Computed values

1. wet-etch step in which OH⁻(aq) breaks the Si-Si bond of SiF3-Si(GeH3)3 (cluster model of SiGe), 3 additional explicit water molecules, 1 M etchant, associative mechanism: LC-ωPBE-D3(BJ)/SMD//B3LYP-D4 (remark: this method missed its lab check) ΔG_TS4 relative to the sum of the isolated reactants (H transfer, T = 25 °C) -22.9 kJ mol⁻¹, Gibbs free energy of the product complex relative to the separated reactants at 25 °C -155.1 kJ mol⁻¹
2. surface reaction SiH3CH3_ad → SiH2CH3_ad + H_ad on Si-terminated MoSi2(112) (tetragonal phase) in the presence of 8.1 coadsorbed Cl per nm², in-plane cell area 1.24 nm²: harmonic transition-state theory on r2SCAN+rVV10//rev-vdW-DF2 (remark: the same calculation in rev-vdW-DF2 missed its lab check on clean surfaces' barriers; the layer has a lower arrangement that the search missed; the surface itself rearranges; the layer rearranges into a higher form than its reference, and a lower one may exist; may include a further rebuilding of the surface) log10 γ (reaction probability per gas-phase collision with the surface, no blocking by the layer, 300 °C) -14.5
3. gallium zinc oxide (amorphous, 1 Ga per 5 Zn), O atom (bonded to 4 Zn at 1.94 to 2.12 Å), defect-free quenched configuration #7: LAK on r2SCAN geometries (remark: such values missed their lab check; a learned potential made the glass) C_Q(¹⁷O) -2.27 MHz
4. hexagonal lanthanum sesquioxide [P-3m1, trigonal], titanium replacing lanthanum, charge +2, spin 1/2, about Cs symmetry, nucleus: La with 7 O at 2.34 to 2.80 Å, 2.8 Å from the atom with the most spin, mean of 2 alike: r2SCAN on HSE06 geometries (remark: the isotropic part lacks core polarization) isotropic hyperfine constant a_iso of ¹³⁹La -11.8 MHz, anisotropic ¹³⁹La hyperfine coupling constant b (A∥ = a + 2b) -1.18 MHz